Computed values

Compound  Symmetry  Method  Remark  Excess enthalpy over a mechanical mixture of Pmn21 SnZnSe2 and Pmn21 SnZnTe2 [meV per atom]
Sn4Zn4Te3Se5  Cmm2  DFT (LDA)  doubtful: it includes the strain energy of another functional's geometry  21.73